DD-RSH-CAM predicts that In-site La (La(In)) in ordered In0.75Al0.25As in P-43m (chemically ordered alloy) has a d_min(La–As), q = 0 of 2.84 angstrom and an off-center displacement of La (charge state 0) of 0.08 angstrom.